Computed values

Q: What does vdW-DF3-opt2 give for the (0001) surface of Sb4AsTe7 (P-3m1)?
A: The surface energy is 0.2 J/m².